Computed values

formula, symmetry, theory, result
Ge2NpRh2, #139, r2SCAN meta-GGA, unscreened Drude plasma energy 3.76 eV; minimum unscreened plasma energy over polarizations 3.08 eV; position of the lowest plasmon resonance 14.76 eV; α_s (opaque sample) 47 %; visible light transmission (VLT) through a 10 nm film 30 %; hyperbolic window width 0.00 eV
AgFeHf2, #123, r2SCAN meta-GGA, unscreened Drude plasma energy 4.24 eV; minimum unscreened plasma energy over polarizations 3.09 eV; position of the lowest plasmon resonance 13.45 eV; α_s (opaque sample) 44 %; visible light transmission (VLT) through a 10 nm film 30 %; hyperbolic window width 0.00 eV
CaIn4S8Sn, #160, r2SCAN+rVV10, unscreened Drude plasma energy 1.65 eV; minimum unscreened plasma energy over polarizations 1.52 eV; position of the lowest plasmon resonance 0.64 eV; interband absorption edge 0.69 eV; width of the transparency window above the plasmon 0.05 eV; α_s (opaque sample) 79 %
As3Ca2HfPt7, #119, r2SCAN meta-GGA, unscreened Drude plasma energy 2.81 eV; minimum unscreened plasma energy over polarizations 2.33 eV; position of the lowest plasmon resonance 14.07 eV; α_s (opaque sample) 47 %; visible light transmission (VLT) through a 10 nm film 23 %; hyperbolic window width 0.00 eV
GaIn15Mg4, #123, r2SCAN meta-GGA, unscreened Drude plasma energy 7.22 eV; minimum unscreened plasma energy over polarizations 6.63 eV; position of the lowest plasmon resonance 11.36 eV; plasmonic FOM (−Re ε/Im ε) at 633 nm 3.0; α_s (opaque sample) 9 %; visible light transmission (VLT) through a 10 nm film 15 %
NiSr3, #63, r2SCAN+rVV10, unscreened Drude plasma energy 2.05 eV; minimum unscreened plasma energy over polarizations 1.66 eV; position of the lowest plasmon resonance 5.78 eV; plasmonic FOM (−Re ε/Im ε) at 633 nm 0.71; α_s (opaque sample) 38 %; visible light transmission (VLT) through a 10 nm film 42 %
CoTaY, #129, r2SCAN meta-GGA, unscreened Drude plasma energy 3.82 eV; minimum unscreened plasma energy over polarizations 2.87 eV; position of the lowest plasmon resonance 15.25 eV; α_s (opaque sample) 49 %; visible light transmission (VLT) through a 10 nm film 25 %; hyperbolic window width 0.00 eV
IrRh4Ta5, #123, r2SCAN meta-GGA, unscreened Drude plasma energy 7.04 eV; minimum unscreened plasma energy over polarizations 6.59 eV; α_s (opaque sample) 37 %; visible light transmission (VLT) through a 10 nm film 16 %; hyperbolic window width 0.00 eV; average interband contribution to Im(ε) in the 800–2500 nm range 19
Mg5RuZn6, Cmmm, r2SCAN meta-GGA, unscreened Drude plasma energy 4.72 eV; minimum unscreened plasma energy over polarizations 3.57 eV; position of the lowest plasmon resonance 12.69 eV; plasmonic FOM (−Re ε/Im ε) at 633 nm 0.34; α_s (opaque sample) 32 %; visible light transmission (VLT) through a 10 nm film 15 %
Co3Sc2Zn, #194, r2SCAN meta-GGA, unscreened Drude plasma energy 3.23 eV; minimum unscreened plasma energy over polarizations 2.88 eV; position of the lowest plasmon resonance 13.86 eV; plasmonic FOM (−Re ε/Im ε) at 633 nm 0.22; α_s (opaque sample) 39 %; visible light transmission (VLT) through a 10 nm film 21 %
Ba2AuGa3, Fmmm, r2SCAN meta-GGA, unscreened Drude plasma energy 3.41 eV; minimum unscreened plasma energy over polarizations 1.76 eV; position of the lowest plasmon resonance 9.87 eV; plasmonic FOM (−Re ε/Im ε) at 633 nm 0.52; α_s (opaque sample) 47 %; visible light transmission (VLT) through a 10 nm film 49 %
Rh5WZr6, #71, r2SCAN meta-GGA, unscreened Drude plasma energy 4.14 eV; minimum unscreened plasma energy over polarizations 3.72 eV; position of the lowest plasmon resonance 11.70 eV; plasmonic FOM (−Re ε/Im ε) at 633 nm 0.09; α_s (opaque sample) 40 %; visible light transmission (VLT) through a 10 nm film 24 %
MnNbTaW, #99, r2SCAN meta-GGA, unscreened Drude plasma energy 6.11 eV; minimum unscreened plasma energy over polarizations 5.82 eV; position of the lowest plasmon resonance 23.09 eV; α_s (opaque sample) 38 %; visible light transmission (VLT) through a 10 nm film 17 %; hyperbolic window width 0.00 eV
KO8TeV2, #12, r2SCAN meta-GGA, unscreened Drude plasma energy 1.41 eV; minimum unscreened plasma energy over polarizations 0.19 eV; position of the lowest plasmon resonance 1.05 eV; interband absorption edge 1.34 eV; width of the transparency window above the plasmon 0.30 eV; α_s (opaque sample) 82 %
Au2GaZn8, #12, r2SCAN meta-GGA, unscreened Drude plasma energy 7.72 eV; minimum unscreened plasma energy over polarizations 6.45 eV; position of the lowest plasmon resonance 11.66 eV; plasmonic FOM (−Re ε/Im ε) at 633 nm 1.4; α_s (opaque sample) 18 %; visible light transmission (VLT) through a 10 nm film 17 %
Fe2HfZr, #225, r2SCAN meta-GGA, unscreened Drude plasma energy 3.94 eV; position of the lowest plasmon resonance 11.70 eV; α_s (opaque sample) 44 %; visible light transmission (VLT) through a 10 nm film 21 %; average interband contribution to Im(ε) in the 800–2500 nm range 35
La2Ir3PtGe4, P-4m2, r2SCAN meta-GGA, unscreened Drude plasma energy 3.81 eV; minimum unscreened plasma energy over polarizations 1.71 eV; position of the lowest plasmon resonance 16.10 eV; plasmonic FOM (−Re ε/Im ε) at 633 nm 0.19; α_s (opaque sample) 44 %; visible light transmission (VLT) through a 10 nm film 36 %
Au6YZn6, #71, r2SCAN meta-GGA, unscreened Drude plasma energy 5.12 eV; minimum unscreened plasma energy over polarizations 4.66 eV; position of the lowest plasmon resonance 11.18 eV; plasmonic FOM (−Re ε/Im ε) at 633 nm 0.79; α_s (opaque sample) 25 %; visible light transmission (VLT) through a 10 nm film 23 %
CuIn2Mg2, #72, r2SCAN meta-GGA, unscreened Drude plasma energy 6.34 eV; minimum unscreened plasma energy over polarizations 5.63 eV; position of the lowest plasmon resonance 11.31 eV; plasmonic FOM (−Re ε/Im ε) at 633 nm 1.7; α_s (opaque sample) 15 %; visible light transmission (VLT) through a 10 nm film 19 %
DyPd2Si, #62, r2SCAN meta-GGA, unscreened Drude plasma energy 2.46 eV; minimum unscreened plasma energy over polarizations 1.93 eV; position of the lowest plasmon resonance 15.45 eV; α_s (opaque sample) 46 %; visible light transmission (VLT) through a 10 nm film 24 %; hyperbolic window width 0.00 eV
MgSb2Zr6, #189, r2SCAN meta-GGA, unscreened Drude plasma energy 2.49 eV; minimum unscreened plasma energy over polarizations 1.88 eV; position of the lowest plasmon resonance 16.09 eV; α_s (opaque sample) 46 %; visible light transmission (VLT) through a 10 nm film 26 %; hyperbolic window width 0.00 eV
NiPd3Ge2, Ibam, r2SCAN meta-GGA, unscreened Drude plasma energy 3.15 eV; minimum unscreened plasma energy over polarizations 2.91 eV; position of the lowest plasmon resonance 16.51 eV; plasmonic FOM (−Re ε/Im ε) at 633 nm 0.22; α_s (opaque sample) 42 %; visible light transmission (VLT) through a 10 nm film 26 %
BaGa2NiZn, #123, r2SCAN meta-GGA, unscreened Drude plasma energy 2.99 eV; minimum unscreened plasma energy over polarizations 2.68 eV; position of the lowest plasmon resonance 12.18 eV; α_s (opaque sample) 44 %; visible light transmission (VLT) through a 10 nm film 18 %; hyperbolic window width 0.00 eV
Bi2Cd, #12, r2SCAN+rVV10, unscreened Drude plasma energy 5.83 eV; minimum unscreened plasma energy over polarizations 4.95 eV; position of the lowest plasmon resonance 12.64 eV; plasmonic FOM (−Re ε/Im ε) at 633 nm 0.98; α_s (opaque sample) 22 %; visible light transmission (VLT) through a 10 nm film 16 %
CaAu2SnGe, P4/nmm, r2SCAN meta-GGA, unscreened Drude plasma energy 5.54 eV; minimum unscreened plasma energy over polarizations 5.42 eV; position of the lowest plasmon resonance 12.72 eV; plasmonic FOM (−Re ε/Im ε) at 633 nm 0.08; α_s (opaque sample) 39 %; visible light transmission (VLT) through a 10 nm film 33 %
HfSc2Zn3, #123, r2SCAN meta-GGA, unscreened Drude plasma energy 3.50 eV; minimum unscreened plasma energy over polarizations 2.94 eV; position of the lowest plasmon resonance 14.06 eV; α_s (opaque sample) 48 %; visible light transmission (VLT) through a 10 nm film 24 %; hyperbolic window width 0.00 eV
Au3Mg4, #166, r2SCAN meta-GGA, unscreened Drude plasma energy 5.73 eV; minimum unscreened plasma energy over polarizations 4.61 eV; position of the lowest plasmon resonance 8.44 eV; plasmonic FOM (−Re ε/Im ε) at 633 nm 0.84; α_s (opaque sample) 25 %; visible light transmission (VLT) through a 10 nm film 21 %
La4Se5Sr, #139, r2SCAN+rVV10, unscreened Drude plasma energy 4.37 eV; minimum unscreened plasma energy over polarizations 3.30 eV; position of the lowest plasmon resonance 11.39 eV; α_s (opaque sample) 49 %; visible light transmission (VLT) through a 10 nm film 73 %; hyperbolic window width 0.00 eV
Ba2Au4ZnIn3, P-4m2, r2SCAN meta-GGA, unscreened Drude plasma energy 4.24 eV; minimum unscreened plasma energy over polarizations 3.89 eV; position of the lowest plasmon resonance 8.19 eV; plasmonic FOM (−Re ε/Im ε) at 633 nm 0.69; α_s (opaque sample) 34 %; visible light transmission (VLT) through a 10 nm film 27 %
tetragonal FeZr2, -, r2SCAN meta-GGA, unscreened Drude plasma energy 3.44 eV; minimum unscreened plasma energy over polarizations 3.27 eV; position of the lowest plasmon resonance 17.13 eV; plasmonic FOM (−Re ε/Im ε) at 633 nm 0.24; α_s (opaque sample) 36 %; visible light transmission (VLT) through a 10 nm film 21 %
Ag6In6La, #71, r2SCAN meta-GGA, unscreened Drude plasma energy 4.93 eV; minimum unscreened plasma energy over polarizations 4.58 eV; position of the lowest plasmon resonance 10.19 eV; plasmonic FOM (−Re ε/Im ε) at 633 nm 0.66; α_s (opaque sample) 31 %; visible light transmission (VLT) through a 10 nm film 20 %
Ga2MgRh3, #191, r2SCAN meta-GGA, unscreened Drude plasma energy 5.16 eV; minimum unscreened plasma energy over polarizations 3.32 eV; position of the lowest plasmon resonance 14.66 eV; plasmonic FOM (−Re ε/Im ε) at 633 nm 0.67; α_s (opaque sample) 34 %; visible light transmission (VLT) through a 10 nm film 30 %